{"formula": "orthorhombic RbLiGe2S5", "sg": "No. 17", "xc": "r2SCAN+rVV10", "average volume per atom [A^3/atom]": 23.1}
{"formula": "triclinic LiCdBO3", "sg": "No. 2", "xc": "HSE06 hybrid DFT", "computed minimum direct energy gap [eV]": 4.26}